Computed values

crystal; space group; system; method; remark; result
rhombohedral Mg2RhAl3; #166; -; r²SCAN; -; density of states within about 0.4 eV of the Fermi level 0.321 states/eV per atom
monoclinic LiAg3Ge2O6; #4; -; r²SCAN; -; formation energy -1.2 eV per atom
InAl4SbP4; Cm; -; HSE; -; formation energy -0.5 eV per atom
trigonal SrCa2Te3; #164; -; DD-RSH-CAM; -; calculated band gap 2.7 eV
monoclinic Na2CaSnSTe3; #8; (100)-plane biaxial strain: +1%; rVV10; -; calculated band gap 0.8 eV
K3YV2O8; P-3m1; -; DSH; -; calculated band gap 7.3 eV
tetragonal Ti2V2GeSi; #99; -; MACE-MPA-0 (machine-learned potential); -; "elastic constant C44 91.84 GPa; Poisson's ratio (Hill average) 0.296"
monoclinic zinc tungstate; -; +1% [010] uniaxial strain; HSE; -; "calculated smallest direct gap 4.549 eV; energy relative to the unstrained cell 0.414 meV/atom; uniaxial stress, positive in tension 1.204 GPa"
orthorhombic TaPt2; #63; -0.75% [100] uniaxial strain; GGA-PBEsol; -; calculated band gap 0.0 eV
orthorhombic Cd2MgSe3; #44; -; DD-r2SCANH; -; calculated smallest direct gap 2.676 eV
Zr4GeSi; I422; -; HSE12; -; calculated band gap 0.0 eV
orthorhombic BaMgAl2Ga; #22; -; GGA-PBEsol; doubtful: it relaxed to a cell whose proportions differ from the given one's by over 8%; "density of states within about 0.4 eV of the Fermi level 0.368 states/eV per atom; highest zone-centre vibration of the computed cell 333.9 cm⁻¹; energy of mixing from BaMgGa3 and BaMgAl3 in the I-4m2 structure 28.50 meV/atom"
tetragonal TbCuP2; #119; -; PET-OMat-S (machine-learned potential); -; volume 18 Å³ per atom
tetragonal Rh2ZnMg; #123; -; MACE-MPA-0 (machine-learned potential); -; lowest optical phonon at the zone centre (negative if imaginary) 121.0 cm⁻¹
CdZr3N; Pmmm; -; MACE-MPA-0 (machine-learned potential); -; lowest optical phonon at the zone centre (negative if imaginary) 87.73 cm⁻¹
BeAg2I3Br; Cm; -; rSCAN; -; electron effective mass 0.27 electron masses